Computed values

Q: What does PET-MAD-S 1.6+D3(BJ) (machine-learned potential) give for ordered Mg0.5Zn0.5O (P-4m2) (ε_biax = +2.4% in the (100) plane)?
A: The E_strain is 9.683 meV/atom and the average in-plane stress (σ_xx + σ_yy)/2 (tensile > 0) is 5.571 GPa.

Task: estimate the MACE-MPA-0 (machine-learned potential) result for ordered Ba0.5Sr0.5ZrO3 (Pmm2) (under uniaxial strain of -1.5% in the [010] direction, other dimensions fixed).
Answer: E_strain 3.161 meV/atom and uniaxial stress σ (positive in tension) -4.543 GPa

Task: estimate the PBE result for Pd3Ag3Sn2 (Pmm2) ((001) biaxial strain, ε_∥ = +3%, ε_⊥ = 0) (remark: doubtful).
Answer: E_strain 21.33 meV/atom

Q: What does PET-OMat-S (machine-learned potential) give for Li4AuCuSb2 (R3m) (ε_biax = +1% in the (0001) plane)?
A: The E_strain is 1.361 meV/atom and the average in-plane stress (σ_xx + σ_yy)/2 (tensile > 0) is 1.228 GPa.

Q: What does PET-OMat-S (machine-learned potential) give for Ag3Cd (Pnnm) (ε_biax = +1% in the (100) plane)?
A: The E_strain is 1.078 meV/atom and the average in-plane stress (σ_xx + σ_yy)/2 (tensile > 0) is 0.907 GPa.

Q: What does SevenNet-l3i5 (machine-learned potential) give for PbHfS3 (Pnma) (-1.5% uniaxial strain along [010], other dimensions held)?
A: The E_strain is 1.471 meV/atom and the uniaxial stress σ (positive in tension) is -1.285 GPa.

Q: What does PET-OMAD-S (machine-learned potential) give for Ir3Pt (Cmmm) (+1.6% uniaxial strain along [100])?
A: The E_strain is 5.044 meV/atom and the uniaxial stress σ (positive in tension) is 6.910 GPa.

Task: estimate the MACE-MPA-0 (machine-learned potential) result for MnCoNi6 (C2/m) (ε_biax = +1% in the (001) plane).
Answer: E_strain 2.103 meV/atom and average in-plane stress (σ_xx + σ_yy)/2 (tensile > 0) 2.952 GPa

Q: What does PET-OMAD-S (machine-learned potential) give for PbBe2Ge2 (P4/nmm) (+1.5% uniaxial deformation along [100])?
A: The E_strain is 0.721 meV/atom and the uniaxial stress σ (positive in tension) is 0.893 GPa.

Task: estimate the r²SCAN+D3(BJ) result for an ultrathin sheet of Sb2SSeTe (biaxially strained in plane by +3%).
Answer: E_strain 13.68 meV/atom and mean normal membrane stress (tension positive) 2.630 N/m

Q: What does PBE give for ordered Al0.75Sc0.125In0.125N (R-3m) ((0001) biaxial strain, ε_∥ = +2%, ε_⊥ = 0)?
A: The E_strain is 13.28 meV/atom and the average in-plane stress (σ_xx + σ_yy)/2 (tensile > 0) is 11.08 GPa.

Q: What does r²SCAN+rVV10 give for WMoS4 (P-6m2) (+2% biaxial strain in the (0001) plane)?
A: The E_strain is 12.89 meV/atom and the average in-plane stress (σ_xx + σ_yy)/2 (tensile > 0) is 5.622 GPa.

Task: estimate the PET-MAD-S 1.6 (machine-learned potential) result for Y3ScCu4 (Im-3m) (ε_biax = -3% in the (001) plane).
Answer: E_strain 14.60 meV/atom and average in-plane stress (σ_xx + σ_yy)/2 (tensile > 0) -3.965 GPa

Task: estimate the PET-OMat-S (machine-learned potential) result for FeCo2NiB2 (Fmm2) (ε_biax = -3% in the (100) plane).
Answer: E_strain 20.51 meV/atom and average in-plane stress (σ_xx + σ_yy)/2 (tensile > 0) -12.82 GPa

Q: What does rigid-ion Morse (force field) give for cassiterite (tin dioxide) (under uniaxial strain of +2% in the [001] direction, other dimensions fixed)?
A: The E_strain is 6.069 meV/atom and the uniaxial stress σ (positive in tension) is 7.967 GPa.

Q: What does PBEsol give for NaLaZr2O6 (Imm2) (+2% uniaxial deformation along [010])?
A: The E_strain is 3.597 meV/atom and the uniaxial stress σ (positive in tension) is 4.477 GPa.

Task: estimate the PET-OMat-S (machine-learned potential) result for ordered BaZr0.5Ti0.5O3 (P4/mmm) (ε_biax = -1.6% in the (100) plane).
Answer: E_strain 7.411 meV/atom and average in-plane stress (σ_xx + σ_yy)/2 (tensile > 0) -5.394 GPa

Task: estimate the rVV10 result for ordered W0.25Mo0.75Se0.5Te1.5 (Imm2) ([001], [100] shear strain component = +1.5%).
Answer: E_strain 0.839 meV/atom and tangential stress 0.705 GPa

Q: What does MACE-MPA-0 (machine-learned potential) give for LuAgV4O12 (P-1) (+1% biaxial strain in the (001) plane)?
A: The E_strain is 1.010 meV/atom and the average in-plane stress (σ_xx + σ_yy)/2 (tensile > 0) is 1.013 GPa.

Q: What does MACE-MPA-0 (machine-learned potential) give for TaVO4 (Cmmm) ((001) biaxial strain, ε_∥ = +1.6%, ε_⊥ = 0)?
A: The E_strain is 6.871 meV/atom and the average in-plane stress (σ_xx + σ_yy)/2 (tensile > 0) is 5.740 GPa.

Task: estimate the PET-MAD-S 1.6 (machine-learned potential) result for HfZr5N6 (P-6m2) (ε_biax = +1.2% in the (10-10) plane).
Answer: E_strain 5.913 meV/atom and average in-plane stress (σ_xx + σ_yy)/2 (tensile > 0) 6.482 GPa

Q: What does PET-OMat-S (machine-learned potential) give for Sr2TiNbO6 (P4/mmm) (ε_biax = -3% in the (001) plane)?
A: The E_strain is 29.13 meV/atom and the average in-plane stress (σ_xx + σ_yy)/2 (tensile > 0) is -12.83 GPa.

Task: estimate the PBEsol result for Na4CaCS (P-6m2) (+4.5% shear strain between [11-20] and [0001]).
Answer: E_strain 1.186 meV/atom and tangential stress 0.369 GPa

Task: estimate the PET-MAD-S 1.6 (machine-learned potential) result for NbW2CN2 (Cm) ((001) biaxial strain, ε_∥ = +1.5%, ε_⊥ = 0).
Answer: E_strain 9.818 meV/atom and average in-plane stress (σ_xx + σ_yy)/2 (tensile > 0) 9.756 GPa

Task: estimate the MACE-MPA-0 (machine-learned potential) result for YScAlN3 (P3m1) ((0001) biaxial strain, ε_∥ = +1.5%, ε_⊥ = 0).
Answer: E_strain 7.262 meV/atom and average in-plane stress (σ_xx + σ_yy)/2 (tensile > 0) 6.542 GPa

Task: estimate the r2SCAN result for AuSi2N3 (Cmc21) (ε_biax = +2.4% in the (100) plane).
Answer: E_strain 13.70 meV/atom and average in-plane stress (σ_xx + σ_yy)/2 (tensile > 0) 8.373 GPa

Task: estimate the r2SCAN result for an ultrathin sheet of WSeTe (biaxially strained in plane by +3%).
Answer: E_strain 23.67 meV/atom and mean normal membrane stress (tension positive) 3.510 N/m

Task: estimate the GFN1-xTB (tight binding) result for ordered InP0.5As0.25Sb0.25 (P-4m2) (ε_biax = -1.5% in the (001) plane).
Answer: E_strain 2.391 meV/atom and average in-plane stress (σ_xx + σ_yy)/2 (tensile > 0) -0.889 GPa

Task: estimate the LDA result for 2H-WSe2 (P63/mmc) (-3% uniaxial strain along [0001]).
Answer: E_strain 3.580 meV/atom and uniaxial stress σ (positive in tension) -2.113 GPa

Task: estimate the PET-OMat-S (machine-learned potential) result for WTiO4 (Cmmm) (under uniaxial strain of +2.4% in the [001] direction, other dimensions fixed) (remark: doubtful: it relaxed to a cell whose proportions differ from the given one's by over 8%).
Answer: E_strain 7.460 meV/atom and uniaxial stress σ (positive in tension) 8.462 GPa

Q: What does SevenNet-0 (machine-learned potential) give for GaAlNAs (P3m1) (ε_biax = +2% in the (0001) plane)?
A: The E_strain is 5.531 meV/atom and the average in-plane stress (σ_xx + σ_yy)/2 (tensile > 0) is 2.589 GPa.

Q: What does PBE+D3(BJ) give for ceria (CeO2) (Fm-3m) (under uniaxial strain of +2% in the [110] direction, other dimensions fixed)?
A: The E_strain is 4.238 meV/atom and the uniaxial stress σ (positive in tension) is 4.876 GPa.